Simulation summary

| Crystal | Symmetry | Case | Method | Remark | Mean electron effective mass [m_e] |
|---|---|---|---|---|---|
| YInAl2N4 | C2/m | - | PBEsol | - | 0.49 |
| Ca2F3Cl | #160 | - | PBEsol | - | 0.57 |
| Bi4S3Te3 | #160 | uniaxial strain ε = -1% along [1-100] | PBE+D3(BJ) | doubtful | 0.22 |
| lead hafnium titanium oxide Pb2HfTiO6 | #123 | - | revPBE | - | 0.79 |
| demicheleite-(I) (BiSI) | Pnma | -4.5% uniaxial strain along [100] | r²SCAN+rVV10 | - | 0.36 |
| TeSe2 | #96 | +2% equibiaxial strain in (110) | PBEsol | - | 0.25 |
| SnZrSe4 | I-4 | +2% biaxial strain in the (001) plane | GLLB-SC | - | 0.64 |
| Al2PAs | Cm | - | RPBE+D3 | doubtful | 0.33 |